First-principles data

* V_O–2F complex near the interface of a-HfO₂ on a-InGaZn₄O₇, 0.6 Å from interface 1 on the amorphous InGaZn₄O₇ side: HSE06 (remark: one site in one model; shallow levels aren't counted) stable charge q between the valence and conduction band edges of a-InGaZn₄O₇ 0.00 e